| Crystal | Functional | Remark | Intra-adsorbate Mo–N bond length [angstrom] |
|---|---|---|---|
| Mo(NH3)P(PF3) adsorbed on Mo/N-terminated β-Mo2N(001) | rev-vdW-DF2 | some starts fell apart, so it may be short-lived | 2.29 |